Calculated properties

Compound & Space group & Functional & Result & expt. \\
\hline
W (tungsten) & - & vdW-DF-cx & unit cell dimension a 3.156 Å & a = 3.17 Å (bcc) \\
Ru2Ge3 & P-4c2 & RPBE & unit cell dimension a 5.813 Å; c 9.407 Å & a = 5.709 Å (tetragonal Ru2Si3 type, x-ray diffraction) \\